Computed values

Q: What does PBEsol+D3(BJ) give for ordered In0.6Al0.4As in Imm2?
A: The theoretical E_gap is 0.38 eV.

Task: estimate the PBEsol result for Ta6C5 in C2/m (-1% biaxial strain in the (001) plane) (remark: without LO-TO splitting).
Answer: top zone-centre optical mode 735 cm⁻¹

Q: What does r2SCAN+D3(BJ) give for TlSiS3 in P-31m (+1.5% biaxial strain in the (0001) plane, other dimensions held)?
A: The nearest-neighbor distance averaged over all atoms is 2.264 Å, the minimum first-shell distance around Si is 2.134 Å and the maximum distance from Si to its first-shell neighbors is 2.297 Å.

Q: What does PET-OMat-S (machine-learned potential) give for Zn3STe2 in P3m1?
A: The elastic stiffness constant C44 is 20.73 GPa, the Poisson's ratio νH in the Hill approximation is 0.288, the vL (polycrystal) is 3.965 km s⁻¹, the shear sound speed (polycrystalline) is 2.165 km s⁻¹ and the θD^el is 241.6 K.